Calculated properties

Co-terminated fluorite CoSi2(210) with a flat, clean surface, p(1×1) cell by LAK + Boltzmann transport (remark: the same calculation in r2SCAN missed its lab check on pure metals) → diffuseness 1 - p of electron scattering (share of drift momentum lost, 0 if specular) 0.708, added resistivity times thickness per surface of a thick film (averaged over current directions) 12.17 μΩ cm nm, added resistivity times thickness per surface of a thick film (current along [001]) 12.03 μΩ cm nm, added resistivity times thickness per surface of a thick film (current along [1-20]) 12.30 μΩ cm nm, diffuseness 1 - p of electron scattering (share of drift momentum lost, 0 if specular) (before relaxation) 0.648, added resistivity times thickness per surface of a thick film (if it were fully diffuse) 17.20 μΩ cm nm
bond-switching model of amorphous SiO2 at normal density, one H2 molecule, at the bottleneck in one periodic cell, closest contact 2.23 Å between H of the gas and O of the glass, opening centred 2.37 Å from the nearest atom of the undisturbed structure by r2SCAN on r2SCAN+rVV10 geometries (remark: the same calculation in r2SCAN+rVV10 missed its lab check on average over such films; the glass is a bond-switching model; what the saddle joins is unconfirmed) → barrier to permeation (highest point of the easiest path through the glass, relative to the free gas) 0.23 eV, barrier to diffusion (highest point of the easiest path through the glass, relative to the lowest site) 0.26 eV
the gas-phase ion-pair formation e⁻ + PMe → P⁻ + CH3⁺ + e⁻ by B2GP-PLYP-D3(BJ)//ωB97X-D3(BJ) (remark: not checked against measurements) → thermochemical threshold energy at 0 K 11.77 eV
reaction Mo((CH3)3CN)2Cl* → Mo((CH3)3CN)2* + Cl* on Mo(110) by rev-vdW-DF2 (remark: the barrier may be too low, as DFT didn't follow the whole path) → Mo-Cl distance in the transition state (breaking bond) 3.07 Å, magnitude of the transition state's imaginary frequency (rigid slab) 67 cm-1, net Bader charge on the adsorbate in the transition state -1.88 e, zero-point correction to the forward barrier -0.04 eV
single Ru adatom on the Ta(110) surface alloy with 25 at.% Zn in the outermost layer by RPBE (remark: not checked against measurements; the added element's arrangement is assumed) → hopping diffusion barrier in the easiest direction 1.104 eV, barrier for exchange with a surface atom 0.765 eV
isolated Ir_ad on Cu(110) (biaxial tension, ε = 3%) by transition-state theory on RPBE with r2SCAN+rVV10's prefactor (remark: not checked against measurements; the adatom is metastable, as it's lower once it enters or rearranges the surface) → rate per path of hopping in the easiest direction (25 °C) 29000 s⁻¹, rate per path of hopping in the easiest direction (100 °C) 1.1e+06 s⁻¹, rate per path of hopping in the easiest direction (250 °C) 6.8e+07 s⁻¹, rate per path of hopping in the easiest direction (400 °C) 6.7e+08 s⁻¹
polar orthorhombic (Pca21) HfO2 with Ca on 3.12% of the cation sites and compensating vacancies on 1.56% of the O sites, lattice-matched to the polar phase's (111) plane under -2% biaxial strain, own minimum-energy orientation, cation disorder from a single Hf31CaO63 SQS by r²SCAN (remark: not checked against measurements) → energy relative to the polar Pca21 film 0.0 meV per formula unit
layer of N atoms adsorbed on Sc/Si-terminated ScSi(010) (lattice constants c < a < b), simulation cell of 1.16 nm² in the surface plane by optB88-vdW//rev-vdW-DF2 (remark: not checked against measurements; the surface itself rearranges; the thin slab's top layer has slid) → mean formation energy per adsorbate (13.8 per nm², against N2(g)) -1.53 eV
an isolated pair of neutral Kr and I atoms, lowest electronic state found, relative to the separate atoms by scalar-relativistic r2SCAN (remark: not checked against measurements) → interaction energy (2.2 Å apart) 3.966 eV, interaction energy (2.4 Å apart) 1.933 eV, interaction energy (2.6 Å apart) 0.891 eV, interaction energy (2.8 Å apart) 0.376 eV, interaction energy (3 Å apart) 0.132 eV, interaction energy (3.25 Å apart) 0.009 eV
w-AlN:La with La at 8.33% of cation sites, (0001) film under -1% biaxial strain, one quasirandom Al44La4N48 supercell, lowest of the unconstrained polarization-reversal paths found, 48 f.u. reversed by r²SCAN (remark: not checked against measurements) → switching barrier 49.4 meV per formula unit
gas-phase dissociative ionization e⁻ + SiF(NMe2)2 → Si(NMe2)2⁺ + F + 2 e⁻ by PBE0-D3(BJ)//ωB97X-D3(BJ) (remark: not checked against measurements) → thermochemical threshold energy at 0 K 12.01 eV
MoOCl3 on the Si-terminated (110) surface of Mo3Si by rev-vdW-DF2 → longest Mo-Cl bond length within the adsorbate 2.57 Å, Mo-O bond length within the adsorbate 2.16 Å
clean rhodium (111) surface, reaction BuSH → C4H9S* + H* (by C-H scission; BuSH = butanethiol), lateral cell area: 0.99 nm² by RPBE//r2SCAN+rVV10 (remark: not checked against measurements; its electronic state is in doubt; r2SCAN+rVV10's magnetism here may be an artefact) → reaction energy (from the separated reactants to the adsorbed products, with the surface annealed) 0.18 eV
single Ru adatom on the W(110) surface alloy with 25 at.% Pt in the outermost layer by r2SCAN+rVV10 (remark: not checked against measurements; the added element's arrangement is assumed) → hopping diffusion barrier in the easiest direction 1.202 eV, barrier for exchange with a surface atom 1.017 eV
4H-SiC (P63mc), V_C, at the k site of C, total magnetic moment 0 μ_B for q = +2 and 1 μ_B for q = +1 by HSE06 (remark: the carrier changes its orbital on the way; from an extrapolated curve; such barriers missed their lab check, and real ones can be far lower) → classical capture barrier from the configuration-coordinate curves (electron capture at charge +2) 0.40 eV
reaction of HF with Si(OH)(CH2SiH3)3 in water to give SiH3(CH3) and SiF(OH)(CH2SiH3)2, 1 M undissociated species in pure water, implicit solvent only by r2SCAN-D4/SMD//B3LYP-D4 (remark: checked against only a few measurements; the continuum hydrates HF too weakly) → Gibbs energy of reaction at 25 °C -143.9 kJ/mol
a-InGaZnO (In:Ga:Zn = 4:2:3), O atom (bonded to 1 In and 3 Zn; 3.36 Å from the defect) at interstitial H (charge +1; as a hydroxyl; nearest metals Zn at 2.3 Å, Zn at 2.4 Å, Zn at 2.8 Å, In at 2.9 Å and Zn at 2.9 Å) by r²SCAN (remark: not checked against measurements; a learned potential made the glass; without the cell's charged background, about 0.2 eV higher per unit of positive charge; with the core hole its sign may differ) → initial-state O 1s binding-energy shift (relative to its element's mean in the defect-free film) 0.17 eV, initial-state O 1s binding-energy shift (relative to the same atom without the defect) 0.01 eV
gaseous SiH2(OtBu), name: (tert-butoxo)dihydridosilicon by CCSD(T)//ωB97X-D3(BJ) (remark: not checked against measurements) → vertical ionization energy 7.68 eV, adiabatic ionization energy 6.64 eV, vertical electron affinity 0.49 eV, adiabatic electron affinity 1.25 eV, anion vertical detachment energy 1.93 eV
tetragonal (P42/nmc) Hf0.5Zr0.5O2 with La on 6.25% of the cation sites and Ta on 6.25% of the cation sites, stress-free, one quasi-random Hf14Zr14La2Ta2O64 cell by r2SCAN+rVV10 (remark: not checked against measurements) → Hill bulk modulus 190 GPa, Hill shear modulus 43 GPa
amorphous Ta2O5 surface bearing 4.7 OH groups per nm², reaction [C2H3O2]* + MoCl5 → Cl* + [C2H3O2]MoCl4* at a full inhibitor layer of acetic acid (bound by AcOH + OH* → C2H3O2* + H2O; 3.9 per nm²), lateral cell area: 1.27 nm² by optB88-vdW//r2SCAN+rVV10 (remark: not checked against measurements; in the adsorbed product the ligand only bridges to the surface; one patch of a glass that a learned potential made; other bonds change too; the slab has a lower form) → reaction energy (from the separated reactants to the adsorbed products) -1.65 eV
O vacancy in low-density a-InGaZnO4 (density 5.24 g/cm³), model 3 (168 atoms/cell) by HISS + transition-state theory with r2SCAN prefactors (remark: a learned potential made the glass; not checked against measurements; corrected for the glass's own relaxation) → log10 of the defect's diffusivity in cm²/s (charge +2, at 100 °C) -25.7, log10 of the defect's diffusivity in cm²/s (charge +2, at 200 °C) -20.0, log10 of the defect's diffusivity in cm²/s (charge +2, at 300 °C) -16.3, log10 of the defect's diffusivity in cm²/s (charge +2, at 400 °C) -13.8
hydroxylated monoclinic ZrO2(-111), with 4.5 bridging OH per nm², O atom (in C5H6OZr; bonded to H and Zr, and to Zr of the surface) of the adsorbed product of the step (O)2Zr(C5H5)(NMe2)* + H2O → (O)2Zr(C5H5)(OH)* + HNMe2 (earlier: ZrCp(NMe2)3 binds at O-H and loses NMe2 as HNMe2, then the grafted group loses NMe2 as HNMe2 to another O-H), coverage 0.75 per nm² by r2SCAN+rVV10 (remark: the product may have lower forms) → bond length O-H 0.96 Å, bond length O-Zr 2.18 Å, bond length O-Zr (to the surface) 2.19 Å, height above the adsorbate-free surface's top heavy atom 0.7 Å
interstitial oxygen in amorphous indium zinc oxide (In:Zn = 1:3), at a site where it rests at charge 0 as a peroxide ion, with O bonded to Zn at 1.94 Å, Zn at 2.08 Å, Zn at 2.15 Å, and O bonded to Zn at 1.99 Å, Zn at 2.14 Å, Zn at 2.29 Å by HISS (remark: a learned potential made the glass; not checked against measurements, and a related check on crystals missed; a single hole may be bound too weakly; one site in one model; includes a lasting rearrangement of the glass; a lower form of another sort isn't counted) → transition level below conduction band (0/-1) -0.02 eV, transition level below conduction band (-1/-2) 1.83 eV, transition level above valence band (0/-1) 2.99 eV, transition level above valence band (-1/-2) 1.14 eV
α-Al2O3, Mg_Al-C_Al pair, charge 0, C1 symmetry, local vibrational mode: the 2nd highest of 3 by r²SCAN (remark: its lab check passed, but had no case like this) → harmonic wavenumber 1358 cm-1, harmonic wavenumber (¹³C in place of ¹²C at the defect's C) 1319 cm-1